DFT results

1. reaction Si(CH3)3(N(C(CH3)(NCH3))(CH3))* → Me-amd* + Si(CH3)3* on Ir(111), Me-amd: N,N'-dimethylacetamidinate: rev-vdW-DF2 (remark: not checked against measurements) energy of reaction with all species adsorbed separately -1.03 eV
2. the reaction SiF2I2* → SiF2I* + I* on Ru/Si-terminated CsCl-type RuSi(110): rev-vdW-DF2 (remark: not checked against measurements; an adsorbed state has a lower form, perhaps behind a barrier) energy of reaction with all species adsorbed separately -1.89 eV
3. CpH(ads) → Cp(ads) + H(ads) on Si-terminated TaSi2(10-12): rev-vdW-DF2 (remark: not checked against measurements) energy of reaction with all species adsorbed separately 0.12 eV
4. otherwise clean Si(001)-2×1, reaction SnH2* → SnH* + H* (decomposition of an adsorbed fragment; the group's H moves to a surface Si atom that is bonded to its site) bridging neighbouring atoms of two dimers in one row (Si and Si), 2.36 nm² cell: r²SCAN+rVV10 (remark: not checked against measurements) reaction energy to the product, at the best site found -0.88 eV
5. pristine α-Al2O3(0001), etch step (*Br)2(*O)3AlBr → the surface without it + AlBr3(g) (AlBr3 leaving; once the site has reacted with 3 HBr), 1.37 nm² cell: r²SCAN+rVV10 (remark: not checked against measurements; other bonds change too) ΔE for the reaction giving separated products 5.86 eV
6. reaction Al(CH3CH(CH2)CH3)2(Cp)* → Al(CH3CH(CH2)CH3)2* + (Cp)* on Al-terminated γ-TiAl(110): r²SCAN+rVV10//rev-vdW-DF2 (remark: this method puts whole depositions too far uphill; the slab's lower magnetic state isn't used) energy of reaction with all species adsorbed separately -0.73 eV
7. the reaction Al(C2H5)2(dmap)* → Al(C2H5)(dmap)* + C2H5* on Al/Ni-terminated NiAl(110), dmap: 1-dimethylamino-2-propoxide: r²SCAN+rVV10//rev-vdW-DF2 (remark: this method puts whole depositions too far uphill) energy of reaction with all species adsorbed separately -0.05 eV
8. amorphous SiBCN (hydrogen content 8 at.%, cell composition Si28B24N54C8H10), reaction B-C + H2 → B-H + H-C of one molecule with one B-C bond, at one 1.42 Å bond picked for a low product, with the attacked B bonded to 1 N and 1 C, and the leaving C to 1 B and 2 Si at angles of 117° and 125° to the bond: rev-vdW-DF2 on r²SCAN+rVV10 geometries (remark: the same calculation in r2SCAN+rVV10 missed its lab check on reaction energies; the glass is a bond-switching model; other bonds change too; this glass's gap and easiest reactions may be those of defects; the attacked bond doesn't fully break) ΔE_rxn (vs. free molecule + empty glass, negative = favourable) -1.32 eV
9. reaction Rh(acac)(CO)* → Rh(acac)* + CO* on Rh(111), acac: acetylacetonate: rev-vdW-DF2 (remark: this method puts whole depositions too far uphill) energy of reaction with all species adsorbed separately 0.49 eV
10. AlCl* + H* → Al* + HCl* on Al/Sc-terminated Al3Sc(111): r²SCAN+rVV10//rev-vdW-DF2 (remark: this method puts whole depositions too far uphill) energy of reaction with all species adsorbed separately 1.90 eV
11. Si4O5N2 in the amorphous state, reaction Si-O + HF → Si-F + H-O of one molecule with one Si-O bond, at one 1.65 Å bond picked for a low product, with the attacked Si bonded to 2 O and 2 N, and the leaving O to 2 Si at an angle of 91° to the bond: r²SCAN+rVV10 (remark: this method missed its lab check on reaction energies; a learned potential made the glass; the attacked bond doesn't fully break) ΔE_rxn (vs. free molecule + empty glass, negative = favourable) -1.60 eV
12. bare Ru(0001), reaction HBpin → C6H12BO2* + H* (by C-H scission; HBpin = pinacolborane), 1.01 nm² cell: r²SCAN+rVV10 (remark: not checked against measurements; other bonds change too) ΔE_rxn (separated reactants → adsorbed products, surface annealed) -2.48 eV
13. the reaction CH2C(O)CC(C)O* + O* → CHC(O)CC(C)O* + OH* on Mo(321): r²SCAN+rVV10//rev-vdW-DF2 (remark: not checked against measurements) energy of reaction with all species adsorbed separately 0.20 eV
14. Cu (111), bare, reaction Ta(NMe2)5 → Ta(NMe2)4* + NMe2* (Ta(NMe2)5 = pentakis(dimethylamido)tantalum) at a full inhibitor layer of butanethiol (bound by BuSH → C4H9S* + ½ H2; 6.1 per nm²), less one molecule per cell,, 1.48 nm² cell: rev-vdW-DF2//r²SCAN+rVV10 (remark: not checked against measurements; a product has no bond to the surface, and might desorb; a surface atom is drawn up, over an unknown barrier) final-state energy with products adsorbed, relative to reactants at infinite separation 1.89 eV
15. methylated amorphous SiO2 as a model for SiOCH, with 2.8 Si–CH3 nm⁻² and 1.4 OH nm⁻², reaction O-H* + GeH4 → O-GeH3* + H2, 1.45 nm² cell: rev-vdW-DF2//r²SCAN+rVV10 (remark: not checked against measurements; one patch of a glass that a learned potential made; the slab may have a lower form) final-state energy with products adsorbed, relative to reactants at infinite separation -0.35 eV, overall reaction energy, separated reactants to separated products -0.28 eV, energy required to desorb the gaseous product 0.07 eV
16. dissociation step Mo(HI)N(ad) → MoN(ad) + HI(ad) on β-Mo2N(001) with mixed Mo/N termination: rev-vdW-DF2 (remark: this method puts whole depositions too far uphill) energy of reaction with all species adsorbed separately 0.21 eV
17. fluorosilicate glass (SiOF) with 7% F (modelled as Si36F8O68), reaction Si-F + NH3 → Si-NH2 + HF of one molecule with one Si-F bond, at one 1.58 Å bond picked as typical, with the attacked Si bonded to F at 1.58, O at 1.60, O at 1.62 and O at 1.62 Å, and the leaving F to 1 Si: r²SCAN+rVV10 (remark: this method missed its lab check on reaction energies; the glass is a bond-switching model) reaction energy E_rxn (w.r.t. the isolated molecule and bare glass, by-product outgassed, negative if downhill) 0.80 eV
18. amorphous SiO2 with one OH group to six Si (modelled as Si36O75H6), reaction Si-OH + HF → Si-F + H2O of one molecule with one Si-OH bond, at one 1.6 Å bond picked for a low product, with the attacked Si bonded to 4 O, and the leaving O to 1 H and 1 Si at an angle of 118° to the bond: rev-vdW-DF2 on r²SCAN+rVV10 geometries (remark: the same calculation in r2SCAN+rVV10 missed its lab check on reaction energies; the glass is a bond-switching model) reaction energy E_rxn (w.r.t. the isolated molecule and bare glass, by-product outgassed, negative if downhill) -0.34 eV
19. surface reaction Ti(CH3)(NH)Cl3_ads → Ti(NH)Cl3_ads + CH3_ads at the N/Ti-terminated (100) surface of TiN: optB88-vdW//rev-vdW-DF2 (remark: this method puts whole depositions too far uphill) energy of reaction with all species adsorbed separately -0.52 eV
20. amorphous Ta2O5 surface bearing 4.7 OH groups per nm², reaction O-H* + Ru(EtCp)2 → O-Ru(EtCp)* + EtCpH (Ru(EtCp)2 = bis(ethylcyclopentadienyl)ruthenium) at a full inhibitor layer of butylphosphonic acid (bound by BuPO3H2 + OH* → PC4H10O3* + H2O; 4.7 per nm²), less one molecule per cell,, 1.27 nm² cell: r²SCAN+rVV10 (remark: not checked against measurements; one patch of a glass that a learned potential made; the reference layer relaxed to a lower form; the slab has a lower form) final-state energy with products adsorbed, relative to reactants at infinite separation 1.57 eV
21. otherwise clean GaN(10-10), with one Al atom in the nearest like top site that isn't bonded to the site, reaction H* + H* → H2(g) (recombinative desorption) at two bonded surface atoms (Ga-H and N-H), 1.32 nm² cell: r²SCAN+rVV10 (remark: not checked against measurements) overall reaction energy, products separated 1.94 eV, ΔE_rxn (adsorbed products, before desorption) 1.78 eV, energy of desorption of the gaseous product 0.16 eV
22. the reaction MoI2* → MoI* + I* on Si-terminated hexagonal MoSi2(10-11): RPBE//rev-vdW-DF2 (remark: this method puts whole depositions too far uphill; the surface itself rearranges) energy of reaction with all species adsorbed separately -0.20 eV
23. β-Si3N4(0001) with 6.0 Si-H and 6.0 NH per nm², reaction N-H* + SiMe3(NMe2) → N-SiMe3* + HNMe2 (SiMe3(NMe2) = (dimethylamino)trimethylsilane), 1.50 nm² cell: rev-vdW-DF2//r²SCAN+rVV10 (remark: not checked against measurements) final-state energy with products adsorbed, relative to reactants at infinite separation 0.02 eV, overall reaction energy, separated reactants to separated products 0.33 eV, energy required to desorb the gaseous product 0.32 eV
24. reaction AlCpCl2* → AlCl2* + (Cp)* on Al-terminated Al3Ta(110): rev-vdW-DF2 (remark: this method puts whole depositions too far uphill) energy of reaction with all species adsorbed separately 0.49 eV
25. reaction cyclo[CH(SiI)CHCHCHCH]* → cyclo[CH(Si)CHCHCHCH]* + I* on Si-terminated TiSi(210) (axes b < c < a): rev-vdW-DF2 (remark: not checked against measurements) energy of reaction with all species adsorbed separately 0.20 eV
26. dissociation of Ta(NH3)Cl3* into Ta(NH3)Cl2* and Cl* on N-terminated ε-TaN(10-11): RPBE//rev-vdW-DF2 (remark: this method puts whole depositions too far uphill) energy of reaction with all species adsorbed separately -0.75 eV
27. surface reaction Al(C2H5)2* + RhCl(PF3)2* ⟶ Al(C2H5)2Cl* + Rh(PF3)2* on the Al/Rh-terminated RhAl(110) slab: RPBE//rev-vdW-DF2 (remark: this method puts whole depositions too far uphill) energy of reaction with all species adsorbed separately -0.93 eV
28. CHCCHCCH* → CHCCHCC* + H* on Al/Co-terminated CoAl(110): optB88-vdW//rev-vdW-DF2 (remark: not checked against measurements) energy of reaction with all species adsorbed separately -0.03 eV
29. the reaction cyclo[C(CH2CH3)(SiI2)CHCHCHCH]* → (EtCp)* + SiI2* on Ni-terminated δ-Ni2Si(100) (axes b < a < c): RPBE//rev-vdW-DF2 (remark: not checked against measurements; a bond is so stretched that an adsorbate may be little more than its pieces) energy of reaction with all species adsorbed separately -0.49 eV
30. amorphous TiO2 surface bearing 4.1 OH groups per nm², reaction [C2H5O]* + Hf(NMe2)4 → NMe2* + [C2H5O]Hf(NMe2)3 (Hf(NMe2)4 = tetrakis(dimethylamido)hafnium) at a full inhibitor layer of ethanol (bound by EtOH + OH* → C2H5O* + H2O; 4.1 per nm²), less one molecule per cell,, 1.46 nm² cell: HSE06-D3(BJ)//r²SCAN+rVV10 (remark: not checked against measurements; one patch of a glass that a learned potential made) overall reaction energy, separated reactants to separated products 0.03 eV
31. hydroxylated monoclinic HfO2(-111) surface with terminal and bridging OH densities of 2.3 and 2.3 nm⁻², respectively, reaction O-H* + O-Hf(OH)3* → (O)2Hf(OH)2* + H2O (condensation; following O-H* + HfCl4 → O-HfCl3* + HCl and then O-HfCl3* + H2O → O-HfCl2(OH)* + HCl and then O-HfCl2(OH)* + H2O → O-HfCl(OH)2* + HCl and then O-HfCl(OH)2* + H2O → O-Hf(OH)3* + HCl; the grafted Hf is bonded to two O and one OH of the surface), 1.31 nm² cell: HSE06-D3(BJ)//r²SCAN+rVV10 (remark: not checked against measurements) overall reaction energy, products separated 1.93 eV, ΔE_rxn (adsorbed products, before desorption) 0.78 eV, energy of desorption of the gaseous product 1.15 eV
32. hydroxylated (-111) surface of monoclinic ZrO2, with 4.5 bridging OH groups per nm², reaction [C2H5O]* + HfCl4 → Cl* + [C2H5O]HfCl3* at a full inhibitor layer of ethanol (bound by EtOH + OH* → C2H5O* + H2O; 4.5 per nm²), 1.33 nm² cell: rev-vdW-DF2//r²SCAN+rVV10 (remark: not checked against measurements; other bonds change too; the separated products may be too high) overall reaction energy, separated reactants to separated products -0.27 eV